According to ωB97M-V//PBE0-D3(BJ), gaseous VBr has an energy of the broken-symmetry triplet relative to the quintet of 55.3 kJ/mol.
At the PBE0-D3(BJ) level, gaseous WI2 shows an energy of the broken-symmetry triplet relative to the quintet of 71.8 kJ/mol.